Q: What does DFT (PBE) give for SnGeSi8C10 [C222, No. 21]?
A: The energy relative to the composition-weighted average of SnSi4C5 and GeSi4C5 in their I-4m2 forms is 4.243 meV per atom.

Task: estimate the GLLB-SC result for a (11-20)-oriented 2H-Si0.5Ge0.5 surface (film thickness: 9.8 Å, termination: H).
Answer: computed bandgap energy 2.15 eV
Measurements on Si0.5Ge0.5 (alloy, amorphous) find an optical gap of 1.45 eV (film, hydrogenated a-Si,Ge:H, about 50 at.% Ge, glow discharge, Tauc plot).

Q: What does GFN1-xTB (tight binding) give for SiC3 [Fmm2, No. 42]?
A: The hole effective mass (harmonic mean over directions) is 1.309 m0, the highest phonon frequency at q = 0 for the cell used in the calculation is 1052 cm^-1 and the mixing enthalpy (reference states: Si and C, both in space group I4/mmm) is 475.4 meV per atom.

Task: estimate the r2SCAN meta-GGA result for In substituting for Cd (next to 6 Cd, 1 Ge and 1 Si) in Ca2Cd6SiGe [P4mm] (16.7% In).
Answer: electronic density of states near the Fermi level (within about 0.4 eV) 0.356 states/eV per atom

Task: estimate the HSE06@PBE result for a neutral native Si interstitial in Zn2GeSiN4 [Pc, No. 7] (32-site supercell) (remark: doubtful).
Answer: computed widest band gap in the vicinity of the Fermi level 1.623 eV

Task: estimate the PET-OMat-S (machine-learned potential) result for a (001)-oriented rock salt GdN surface (7.3 Å thick film).
Answer: surface energy per unit area 0.82 J/m^2

Task: estimate the r2SCAN meta-GGA result for the (001) facet of zirconium nickel arsenide (ZrNi4As2) [P42/mnm, No. 136] (3.7 Å thick film) (remark: doubtful: it includes the strain energy of another functional's geometry).
Answer: surface energy per unit area 1.59 J/m^2

Task: estimate the DFT-LDA result for NiAs-type CrTe.
Answer: electronic density of states near the Fermi level (within about 0.4 eV) 0.784 states/eV per atom, spin polarization near EF 23.81 % and maximum spin magnetic moment on a single atom 3.160 μB
As measured, it has an ordered moment of 2.45 μB (NiAs type, for Cr).

Task: estimate the DFT (PBE) result for a (010)-oriented ordered Zr0.25Ti0.75N surface [C2/m, No. 12] (6.1 Å thick film).
Answer: electronic density of states near the Fermi level (within about 0.2 eV) 0.479 states/eV per atom

Task: estimate the DFT (PBE) result for rhenium molybdenum oxide (Re2MoO9) [Cmmm, No. 65] (remark: doubtful).
Answer: electronic density of states near the Fermi level (within about 0.4 eV) 0.312 states/eV per atom

Task: estimate the DFT (PBE) result for Ge7Si5 [C2] (remark: doubtful: it includes the strain energy of another functional's geometry).
Answer: enthalpy of formation 0.03 eV atom⁻¹

Q: What does DFT (PBEsol) give for a neutral Mn vacancy in pyrochlore In2Mn2O7 (supercell size: 44 atoms, reference: pure elements) (remark: doubtful)?
A: The formation energy E_f is 9.89 eV.

Q: What does r2SCAN meta-GGA give for a (010)-oriented ζ-Fe2N-type W2C surface (6.0 Å thick film)?
A: The surface energy per unit area is 3.29 J/m^2.

Task: estimate the DFT (PBEsol) result for tantalum niobium tungsten silicide (TaNbW2Si8) [P-1, No. 2].
Answer: enthalpy of formation -0.50 eV atom⁻¹

Task: estimate the DFT (PBEsol) result for a neutral N vacancy (next to 2 Ge and 1 Si) in Ge3Si3N8 [R3] (28-atom cell).
Answer: mean outward displacement of first-shell atoms from the defect site -0.109 Å and maximum host-atom displacement Δr_max 0.298 Å

Q: What does r2SCAN meta-GGA give for a (010)-oriented TiGeO4 surface [Cmmm, No. 65] (16.3 Å thick film)?
A: The computed bandgap energy is 1.41 eV.

Task: estimate the DFT (PBEsol) result for the (110) surface of CsTlClI [P4mm] (10.2 Å film).
Answer: average nearest-neighbour interatomic distance 3.133 Å, slab thickness between the outermost nuclei 6.825 Å and minimum interatomic distance 2.831 Å

Task: estimate the DFT (PBE) result for thortveitite (Sc2Si2O7) [C2/m].
Answer: computed bandgap energy 4.30 eV

Task: estimate the DFT-LDA result for the (010) surface of AlB2N3 [Cm] (4.0 Å film).
Answer: electron affinity χ 4.45 eV

Q: What does rev-vdW-DF2 give for Hf2ZrTiO8 [C222]?
A: The computed widest band gap in the vicinity of the Fermi level is 3.006 eV and the computed E_LUMO − E_HOMO is 3.006 eV.

Q: What does MACE-MPA-0 (machine-learned potential) give for a Ta-for-Hf substitution in ordered Hf0.5Zr0.5O2 [I-4m2, No. 119] (1 out of 5)?
A: The substitution energy E_sub is 2.13 eV.

Task: estimate the revPBE+D3(BJ) result for ordered Si0.5Ge0.5O2 [P63mc, No. 186] (remark: doubtful: the cell and its end members may not have kept one structure).
Answer: energy relative to the composition-weighted average of SiO2 and GeO2 in their P63/mmc forms 8.540 meV per atom

Q: What does DFT (PBEsol) give for the (010) facet of indium gallium aluminum antimonide (InGaAl2Sb4) [Cm, No. 8] (8.8 Å thick film)?
A: The surface energy per unit area is 0.54 J/m^2.

Task: estimate the DFT (PBE) result for a (110)-oriented chalcopyrite CuGaSe2 surface [I-42d, No. 122] (4.0 Å thick film) (remark: doubtful: it includes the strain energy of another functional's geometry).
Answer: surface energy per unit area 0.33 J/m^2